## the reaction WCl6(g) + 3 HCHO(g) → W(s) + 3 CO(g) + 6 HCl(g)
rev-vdW-DF2 results
remark: this method missed its lab check, putting depositions too far uphill
reaction energy from total electronic energies: 2.52 eV
ΔG_rxn (200 °C, each gas at 1 bar): -1.36 eV
ΔG_rxn (300 °C, each gas at 1 bar): -2.06 eV
ΔG_rxn (400 °C, each gas at 1 bar): -2.75 eV